Computed values

fluorite thorium oxide, shear strain of +5.4% between the [001] and [110] directions; DFT-r2SCAN; mean distance to the nearest neighbour: 2.376 Å; shortest distance from O to its first shell of neighbours: 2.376 Å; longest distance from O to its first shell of neighbours: 2.478 Å
tetragonal AlNi2Sc2 (#127); DFT-PBE; formation energy: -0.55 eV/atom